First-principles data

Compound & Case & Theory & Result \\
\hline
anatase TiO₂ & Y–Y complex (Y_Ti–Y_Ti), charge -1, spin 1/2, about C1 symmetry, nucleus: O with 2 Ti at 2.05 to 2.25 Å and 1 Y at 2.37 Å, with the most spin & r²SCAN on HSE06 geometries & quadrupolar coupling constant χ of oxygen-17 -14.1 MHz; Voronoi spin population of the atom 0.858 electrons \\
wurtzite AlN with In on 16.7% of the cation sites and La on 16.7% of the cation sites & stress-free, one quasi-random Al32In8La8N48 cell & r²SCAN+rVV10 & mass density ρ 4.898 g/cm3; effective polar phonon frequency perpendicular to c 485 cm-1; effective frequency of polar phonons polarized along c 451 cm-1 \\